At the DFT-PBEsol level, Ba10Sr6La4Cu5O10N10 [Immm] shows a density of 5.97 g/cm³, an energy above competing phases of 44 meV/atom and a states at Fermi level of 0.23 per eV per atom.
According to DFT-r2SCAN, double perovskite NbScBa2O6 has a net moment of 0.00 μB per atom.
According to DFT-r2SCAN, AlNaO2 [No. 8] has a bulk modulus of 89 GPa.
According to r2SCAN+rVV10, the (01-15) surface of LaCu3S3 [R-3c] has a surface energy of 0.71 J/m².
At the r2SCAN+rVV10 level, Pd3Pb2Te2 [Pmmn] shows a bulk modulus of 48 GPa.
At the DFT-r2SCAN level, the (001) surface of YCo2Si2 [I4/mmm] (no spin) shows a work function of 2.71 eV.
At the DFT-r2SCAN level, BeNi4Ta [No. 160] shows a net moment of 0.00 μB per atom.
At the a fit to the RPA's screening (on r2SCAN's bands) level, NiZnF6 [No. 148] shows an inverse range of the screening of 1.34 Å⁻¹.